First-principles data

## amorphous InGaZnO₄ with a low mass density of 4.75 g cm⁻³, O atom (bonded to 2 In and 1 Ga; 2.55 Å from the defect) at an O vacancy (charge +2; the missing O was bonded to 2 In and 1 Ga; nearest metals In at 2.2 Å, Ga at 2.3 Å, Zn at 2.8 Å and In at 3.3 Å)
r²SCAN results
remark: such values missed their lab check; a learned potential made the glass; includes a lasting rearrangement of the glass
quadrupole coupling C_Q of ¹⁷O: 6.30 MHz
field-gradient asymmetry η: 0.17